Calculated properties

monoclinic ZrO₂ (space group P2₁/c, No. 14), substitutional N on the O site next to interstitial F; PBE0 (remark: N_O–F_i(+4) can rearrange into a lower defect; the host may rearrange around N_O–F_i(+4); N_O–F_i(+3) can rearrange into a lower defect; the host may rearrange around N_O–F_i(+3); N_O–F_i can rearrange into a lower defect); (+3/+4) level relative to the valence band maximum 1.30 eV
LiGaCl4 (space group P21/c), (010) surface, ending in Li over Cl, from the bulk band edges; HSE06 hybrid DFT; valence band maximum below the vacuum level 8.89 eV
α-quartz SiO₂ (space group P3₂21, No. 154), substitutional S on the O site; PBE0 (remark: at or just beyond a band edge in HSE06); (−1/0) level relative to the valence band maximum 8.50 eV; (−1/0) level's depth below the conduction band minimum 0.05 eV
Sn0.119Ti0.881O2 (space group P42/mnm), random alloy; HSE06 hybrid DFT; calculated Eg (with SOC) 3.54 eV
Ti4N3 (space group Cmmm), (201) surface, ending in Ti4N3 over Ti4N3; r2SCAN meta-GGA; work function Φ 3.00 eV
Cr₂P₅O₁₆ (space group P2/c, No. 13); r2SCAN meta-GGA; local magnetic moment on Cr 2.07 μ_B
BaSb2B4O12 (space group C2/c); r2SCAN meta-GGA; calculated band gap 4.34 eV
In4(P2S6)3 (space group P21/c), (101) surface, ending in 2 S (out of In2P2S6) over PS3 (out of InP2S6), InPS3 (out of InP2S6), In2P2S4 (out of In2P2S6) and InP2S6; r2SCAN+rVV10; calculated surface gap 1.93 eV
Rh₃GdB₂ (space group P6/mmm, No. 191), (0001)-oriented surface, outermost layer GdB₂, subsurface 3 Rh; r2SCAN meta-GGA; work function Φ 2.86 eV
La3Ir0.625Nb0.375O7 (space group Cmcm), random alloy; r2SCAN meta-GGA; average volume per atom 14.8 Å³/atom
GdTlTe₂ (space group R3̄m, No. 166), (101̄4)-oriented surface, outermost layer Te, subsurface TlGd; r2SCAN+rVV10; direction-averaged surface stress (tensile positive) 0.3 N/m
chalcopyrite ZnGeP₂, substitutional Fe on the Zn site; r2SCAN with HSE06 band edges; zero-phonon line energy E_ZPL for capture of a hole by the defect with charge -1 0.98 eV; lattice relaxation energy for hole capture by the -1 charge state 0.15 eV; mean phonon energy of the q → q + 1 hole-capture transition with q = -1 33 meV; S (Huang–Rhys, lower bound) for h⁺ capture at q = -1 4.6; classical hole capture barrier (q = -1) 1.15 eV; emission peak energy for radiative hole capture in charge state -1 0.83 eV
tetragonal Fe2B (space group I4/mcm), dilute N solute on B's site; r2SCAN meta-GGA (remark: with a chemical potential of -0.73 eV for the replaced atom); enthalpy of solution from the pure element 1.36 eV
L12 Al₃Li, (110)-oriented surface, outermost layer LiAl, subsurface 2 Al and, on the other side, outermost layer 2 Al, subsurface LiAl; r2SCAN meta-GGA; mean specific surface energy 0.99 J m-2; mean direction-averaged surface stress (tensile positive) 1.1 N/m
Ru₀.₇₅Ag₀.₂₅ (space group P6₃/mmc, No. 194), substitutionally disordered alloy; r2SCAN meta-GGA; ΔEf 0.37 eV per atom
Bi6SeO12 (space group R-3), Bi vacancy, in equilibrium with the phases into which the crystal would decompose; r2SCAN with HSE06 band edges; formation energy at the VBM for charge state +2 0.87 eV; formation energy at the VBM for charge state +1 1.35 eV; formation energy at the VBM for charge state -3 6.41 eV
VAlO₄ (space group P1̄, No. 2), (010)-oriented surface, outermost layer O, subsurface AlVO (out of Al₂VO₂), O and O and, on the other side, outermost layer O, subsurface AlO (out of Al₂VO₂), V, O, O and O; r2SCAN meta-GGA; mean specific surface energy 0.78 J m-2; filled surface-state level above Ev 0.45 eV; mean direction-averaged surface stress (tensile positive) 1.1 N/m
baddeleyite-type HfO₂, substitutional Sr on the Hf site next to substitutional Sr on the Hf site; HSE06 hybrid DFT (remark: shallow levels aren't counted); lowest stable charge state -4 e
MoYC₂ (space group Pnma, No. 62), (100)-oriented surface, outermost layer C, subsurface C and YMo; r2SCAN meta-GGA; surface energy per unit area 2.12 J m-2
Na₂CrO₄·4H₂O (space group P2₁/c, No. 14), (011)-oriented surface, outermost layer H, subsurface H and Na₂O₃; r2SCAN meta-GGA; filled surface-state level above Ev 0.63 eV; empty surface state depth below EC 0.14 eV; direction-averaged surface stress (tensile positive) 0.3 N/m
Zn₂CaBa₃ (space group P4mm, No. 99), (100)-oriented surface, outermost layer half a layer of Ba₂Zn, subsurface BaCaZn; r2SCAN meta-GGA; work function Φ 2.78 eV
GaSF (space group P3m1, No. 156); r2SCAN+rVV10; bulk interlayer spacing 5.00 Å; minimum interatomic separation between neighbouring layers 3.13 Å
BaZrB₂O₆ (space group R3̄, No. 148), substitutional K on the Ba site; r2SCAN with HSE06 band edges (remark: further charges may be stable); zero-phonon transition energy for electron capture by the q = 0 defect 4.88 eV; lattice relaxation energy for electron capture by the 0 charge state 1.33 eV; average vibrational quantum for electron capture by a centre of charge 0 79 meV; lower bound to the Huang-Rhys S factor for electron capture at a centre in charge state 0 16.8; classical barrier height Eb for radiationless electron capture at defect charge 0 2.36 eV; luminescence band maximum for radiative capture of an electron by the defect with charge 0 3.54 eV
WC-type MoN, dilute substitutional B on the N site; r2SCAN meta-GGA (remark: with a chemical potential of -1.09 eV for the replaced atom); enthalpy of solution from the pure element -1.79 eV